Computed values

Formula; Symmetry; System; Method; Remark; Result
Si0.25Ge0.75/Si0.90625Ge0.09375 on Si0.90625Ge0.09375(001); -; -; HSE06 + spin-orbit coupling; -; "CBM of the second layer relative to the first layer -0.257 eV; VBM of the first layer relative to the second layer 0.684 eV; computed band gap of the first layer 0.653 eV; computed band gap of the second layer 1.08 eV"
Fm-3m TiN(100) on P63/m AcBr3(10-11); -; -; r²SCAN+rVV10; this method failed a lab check: work of separation; work of separation 0.308 J/m^2
Al0.875Ga0.125As/In0.5Ga0.5P on GaAs(110); -; -; HSE06 + spin-orbit coupling; -; "CBM of the second layer relative to the first layer -0.00411 eV; VBM of the first layer relative to the second layer -0.0110 eV; computed band gap of the first layer 1.96 eV; computed band gap of the second layer 1.95 eV"
P4/mbm Hf3Si2(100) covered by Fm-3m Co(100); -; -; r²SCAN+rVV10; -; "work of separation 4.10 J/m^2; smallest cross-interface atomic separation 2.37 angstrom; work function difference (film minus the substrate) 0.509 eV"
Fm-3m CaF2(111) covered by I4_1/amd HfSiO4(100); -; -; r²SCAN+rVV10; -; "work of separation 1.04 J/m^2; smallest cross-interface atomic separation 2.05 angstrom; interface dipole 0.813 eV"
I-4 Cu2ZnSnSe4(100) on Fd-3m ZnAl2O4(100); -; -; r²SCAN+rVV10 with HSE06 band edges; -; VBM of the film relative to the substrate 3.34 eV
Fd-3m Si(111) covered by P6_322 BaAl2O4(0001); -; -; r²SCAN+rVV10; -; smallest cross-interface atomic separation 1.72 angstrom
Ia-3 Lu2O3(100) on I4/mmm Na4OI2(001); -; -; r²SCAN+rVV10; -; "work of separation 0.588 J/m^2; smallest cross-interface atomic separation 2.14 angstrom; interface dipole 0.961 eV"
Fm-3m TiN(100) covered by P6/mmm YSi2(10-11), coincidence cell 2; -; -; r²SCAN+rVV10; -; "work of separation 1.06 J/m^2; smallest cross-interface atomic separation 1.89 angstrom; work function difference (film minus the substrate) 1.32 eV"
GaAs0.5625P0.375Sb0.0625–In0.125Al0.6875Ga0.1875P heterointerface on a (001) GaAs substrate; -; -; HSE06 + spin-orbit coupling; -; "CBM of the second layer relative to the first layer -0.274 eV; VBM of the first layer relative to the second layer 0.728 eV; computed band gap of the first layer 1.47 eV; computed band gap of the second layer 1.93 eV"
Pt(111) on Ga2O3(0001) (corundum structure); -; -; r²SCAN+rVV10; this method failed a lab check: a work of adhesion's change between two substrates; "work of separation 1.25 J/m^2; work of adhesion (capped at twice the metal surface energy) 1.25 J/m^2; contact angle (CA) 114 degrees"
Fm-3m Ag(111) on C2/m TaAs2(10-1); -; -; r²SCAN+rVV10; -; "work of separation 1.38 J/m^2; smallest cross-interface atomic separation 2.51 angstrom; work function difference (film minus the substrate) -0.593 eV"
Pm-3m VTc(100) covered by Pm-3m PaIr3(100); -; -; r²SCAN+rVV10; -; "work of separation 7.44 J/m^2; smallest cross-interface atomic separation 2.59 angstrom; work function difference (film minus the substrate) 1.30 eV"
Pbcn CaNb2O6(100) covered by Fm-3m Au(111); -; -; r²SCAN+rVV10; this method failed a lab check: work of separation; work of separation 0.505 J/m^2
SrZrO3–SrZrxSn1−xO3 (x = 0.75) heterointerface on a (001) KTaO3 substrate; -; -; a dielectric-dependent hybrid + spin-orbit coupling; -; "VBM of the first layer relative to the second layer 0.0727 eV; computed band gap of the first layer 5.90 eV; computed band gap of the second layer 6.43 eV"
Fm-3m Th(100) covered by Fm-3m Ni(100); -; -; r²SCAN+rVV10; -; "work of separation 4.22 J/m^2; smallest cross-interface atomic separation 2.71 angstrom; work function difference (film minus the substrate) 1.46 eV"
F-43m AlAs(110) covered by Pm-3m Pd3Sn(110); -; -; r²SCAN+rVV10; this method failed a lab check: work of separation; work of separation 2.05 J/m^2
Pnma Ca2Ge(001) covered by P6_422 TaSi2(10-11); -; -; r²SCAN+rVV10; this method failed a lab check: work of separation; work of separation 1.95 J/m^2
P2_1/m PbTi3O7(001) covered by Ccce AuSn4(001); -; -; r²SCAN+rVV10; this method failed a lab check: work of separation; work of separation 0.555 J/m^2
Fm-3m Cu(111) covered by P6/mmm LaGa2(0001); -; -; r²SCAN+rVV10; -; "work of separation 2.85 J/m^2; smallest cross-interface atomic separation 2.54 angstrom; work function difference (film minus the substrate) -0.704 eV"
F-43m ErNiSb(100)/I-42d CuPN2(101) junction; -; -; r²SCAN+rVV10 with HSE06 band edges; 4f levels left out; "VBM of the film relative to the substrate 1.16 eV; CBM of the film relative to the substrate -1.74 eV"
Pnma Rb2ZnCl4(010) covered by Pnnm CuSe2(010); -; -; r²SCAN+rVV10; this method failed a lab check: work of separation; work of separation 0.265 J/m^2
KNbxSb1−xO3 (x = 0.5)–SrSnO3 heterointerface on a (001) KNbO3 substrate; -; -; a dielectric-dependent hybrid + spin-orbit coupling; -; "VBM of the first layer relative to the second layer 0.273 eV; computed band gap of the first layer 4.42 eV; computed band gap of the second layer 4.49 eV"
Pm-3n V3Sn(110) on P63/mmc Ru(0001), fit 3; -; -; r²SCAN+rVV10; -; "work of separation 5.67 J/m^2; smallest cross-interface atomic separation 2.30 angstrom; work function difference (film minus the substrate) -1.33 eV"
P6/mmm TaB2(0001) on Fddd RuGa2(001); -; -; r²SCAN+rVV10 with HSE06 band edges; this method failed a lab check: a barrier's change between two metals on one substrate; "n-type SBH 0.648 eV; p-type SBH -0.0588 eV"
NbSi2 on GaP(001); -; -; r2SCAN; -; interfacial energy σ 1.42 J/m^2
Pbca HfO2(010) on Fm-3m Li2Se(111); -; -; r²SCAN+rVV10; -; "work of separation 0.926 J/m^2; smallest cross-interface atomic separation 1.83 angstrom; interface dipole 1.01 eV"
P6_3/mmc InSe(0001) covered by Fm-3m PbS(111); -; -; r²SCAN+rVV10; -; "work of separation 0.248 J/m^2; smallest cross-interface atomic separation 3.59 angstrom; interface dipole -0.397 eV"
P21/m Ta2Se3(10-1) on Im-3m V(110); -; -; r²SCAN+rVV10; -; "work of separation 2.40 J/m^2; smallest cross-interface atomic separation 2.43 angstrom; work function difference (film minus the substrate) -0.347 eV"
InGaP2(110)/Cu interface; -; -; r²SCAN with HSE06 band edges; "this method failed a lab check: a barrier's change between two contacts on one III–V crystal; this method failed a lab check: a barrier's change between two nitrides or other such compounds on Si or Ge"; "n-type SBH 0.838 eV; p-type SBH 0.896 eV"
CaAuGa; Pnma; (210) facet; r2SCAN; -; E_vac − E_F 3.30 eV
MoxW1−xTe2 (x = 0.5)/In2Se3-tet bilayer; -; -; HSE06 with r²SCAN's spin-orbit shift; -; "computed band gap of the bottom layer 1.50 eV; computed band gap of the top layer 1.29 eV"